Calculated properties

Task: estimate the rev-vdW-DF2 result for an ordered monolayer of the sulfonic acid C6H6O3S (R-SO3H → RSO3* + ½ H2, R = phenyl) on clean Co(0001) single-crystal surface (4.76 molecules per square nanometre, with 2 in the computational cell) (remark: not checked against measurements; uncertain by about 0.2 μB).
Answer: spin moment of the ferromagnetic slab after coating minus that before -0.1 μB per molecule